Computed values

r2SCAN ΔSCF on r2SCAN+rVV10 geometries predicts that an F atom (bonded to C, and to Hf of the surface) of intact adsorbed CF4 on fluorinated monoclinic HfO2(001), with 7.6 bridging F per nm² (coverage 0.95 per nm²) (remark: its lab check passed, but had no case like this; one of several forms of this termination; the surface is metastable, as it has a lower form) has a F 1s BE (vs. E_vac of the adsorbate-free surface, one-point calibration to experiment) of 694.87 eV.